DFT results

V_Ga near the SiO2/Al0.25Ga0.75N interface on the polar faces of Al0.25Ga0.75N, 0.8 Å into the Al0.25Ga0.75N from interface 1, the metal face, (0001), of Al0.25Ga0.75N against SiO2, at a site bonded to 3 N + 1 O by HSE06 (remark: one site in one model; shallow levels aren't counted; the defect moves or rebonds away from this site; includes a wider rearrangement of the stack) => equilibrium charge state with EF = E_VBM of Al0.25Ga0.75N 3 e, thermodynamically stable charge state at EF = E_CBM in Al0.25Ga0.75N -3 e
additional Rh atom in BPSG containing three B and two P atoms for every 14 Si atoms, charge state 0, averaged over cells by r2SCAN+rVV10 on r2SCAN geometries (remark: not checked against measurements; the glass is a bond-switching model) => activation barrier for moving 10 Å from the ground-state site 1.47 eV
antipolar Pbca phase of Hf0.5Zr0.5O2 with Al substituted on 12.5% of the cation sites and 3.12% of the O sites vacant for charge compensation, polar-phase (111) in-plane lattice, ε∥ = 0%, this phase in its lowest-energy epitaxial orientation, single quasirandom Hf14Zr14Al4O62 supercell by r2SCAN+rVV10 => cell volume normalised by the number of cation sites 32.68 Å^3, σ∥ (mean in-plane stress, tensile positive) 2.4 GPa
h-BN [P63/mmc], B on N's site next to B on N's site, at the measured lattice, charge +1, spin 1/2, about Cs symmetry, nucleus: B with 3 N at 1.40 to 1.43 Å, 3.83 Å from the atom with the most spin by r2SCAN on HSE06 geometries => ¹¹B quadrupolar coupling constant CQ 3.96 MHz, spin density integrated over the atom's Voronoi cell -0.001 electrons
amorphous indium gallium zinc oxide with an atomic ratio of In:Ga:Zn = 3:1:1, O atom (neighbours Ga at 1.90 Å (which has 4 O), In at 2.15 Å (5 O), In at 2.32 Å (6 O), In at 2.32 Å (6 O); 2.04 Å from the defect) at an O vacancy (charge +2; the missing O was bonded to 2 In and 1 Ga; nearest metals Ga at 1.8 Å, In at 2.0 Å, In at 2.5 Å, In at 3.4 Å and Zn at 3.5 Å) by LAK ΔSCF on r2SCAN geometries (remark: not checked against measurements; a learned potential made the glass; includes a lasting rearrangement of the glass; without the cell's charged background, about 0.2 eV higher per unit of positive charge) => O 1s core-level shift (CLS) from the mean O binding energy in the pristine film 0.71 eV
AlN(0001) with OH (θ = 3/4) and H2O (θ = 1/4) coadsorbed on separate top-layer Al atoms, surface O atom (bonded to Al, and to Si of the adsorbate; level with the adsorbate-free surface's top heavy atom) beside reacted SiH2Cl2 (split into ClH2Si (on O) and Cl (with no bond to the surface)), at a coverage of 1.00/nm² by HSE06 ΔSCF on r2SCAN+rVV10 geometries (remark: its lab check passed, but had no case like this; the slab has an unscreened polarization field; the surface is metastable, as it has a lower form; the slab's own field lowers the top's lines by roughly 0.55 eV against the substrate's; other products may be lower) => O 1s binding energy (referenced to the vacuum level of the adsorbate-free surface, calibrated to one measured line) 535.60 eV
Si vacancy with added 3 H near the interface of HfO2/SiO2 on Si0.75Ge0.25(001) strained to Si, 3.1 Å below interface 1 on the Si0.75Ge0.25 side, top SiO2/Si0.75Ge0.25(001) interface by HISS (remark: one site in one model; a nearby site is lower; a lower state of another sort isn't counted; not checked against measurements) => −ΔE for the capture of 3 free H atoms, with q = -1 before and after capture 9.41 eV, binding energy vs. 3 free H atoms (bound if > 0), Fermi energy at the centre of the Si0.75Ge0.25 gap 9.81 eV
bare Co(0001) substrate, ordered monolayer of the carboxylic acid C12H24O3 (R-COOH → RCOO* + ½ H2, R = 11-hydroxyundecyl), 3.81 × 10¹⁴ molecules/cm², 1 per cell by r2SCAN+rVV10 on rev-vdW-DF2 geometries (remark: not checked against measurements; uncertain by about 0.2 μB) => coating-induced spin moment change of the ferromagnetic slab 0.4 μB per molecule
reaction Ru(C6H6)(chd)* → Ru(cyclo[CCHCHCHCHCH])(chd)* + H* on Al/Ru-terminated RuAl(110), chd: 1,3-cyclohexadiene by harmonic transition-state theory on r2SCAN+rVV10//rev-vdW-DF2 (remark: the same calculation in rev-vdW-DF2 missed its lab check on barriers; the slab's lower magnetic state isn't used) => log10 of the rate constant of the forward reaction in s⁻¹ at 200 °C 12.0, log10 of the rate constant of the forward reaction in s⁻¹ at 300 °C 12.0, log10 of the rate constant of the forward reaction in s⁻¹ at 400 °C 12.1, log10 of the reactive sticking probability at 300 °C 0.0
reaction of Sn(CH3O)Cl with CH3OH to form Sn(CH3O)2 and HCl in the gas phase by collision-limit rate theory on PW6B95-D3(BJ)//ωB97X-D3(BJ) (remark: the same calculation in ωB97M-V missed its lab check on rates; no saddle was found, and the real rate may be far lower) => log10 of an upper limit on the rate constant (cm³ molecule⁻¹ s⁻¹) at 100 °C in the high-pressure limit -20.3, log10 of an upper limit on the rate constant (cm³ molecule⁻¹ s⁻¹) at 200 °C in the high-pressure limit -18.2, log10 of an upper limit on the rate constant (cm³ molecule⁻¹ s⁻¹) at 300 °C in the high-pressure limit -16.8, log10 of an upper limit on the rate constant (cm³ molecule⁻¹ s⁻¹) at 400 °C in the high-pressure limit -15.8
amorphous ternary oxide containing indium and gallium in a mole ratio of 1 to 2, O atom (bonded to 1 In and 3 Ga; to 3 Ga without the defect; 2.42 Å from the defect) at an O vacancy holding one H (charge +1; as H on metal; the missing O was bonded to 1 In and 2 Ga; nearest metals Ga at 1.8 Å, Ga at 1.9 Å, In at 2.1 Å, Ga at 3.0 Å and Ga at 3.3 Å) by r2SCAN (remark: such values missed their lab check; a learned potential made the glass) => ¹⁷O quadrupole coupling C_Q (eQV_zz/h) 3.46 MHz, η (EFG) 0.14
otherwise clean 2×1-reconstructed Si(001) under an in-plane strain of −3.0%, reaction SiH3* → SiH2* + H* (decomposition of an adsorbed fragment; the group's H moves to a surface Si atom that is three or more bonds from its site, and its Si atom bonds to a surface Si atom that is two bonds from its site) at the two atoms of one dimer (Si-SiH3 and Si-H), surface cell area 2.22 nm² by RPBE//r2SCAN+rVV10 (remark: not checked against measurements; a state with two lone dangling bonds may have a lower, spin-polarized form) => reaction energy -0.15 eV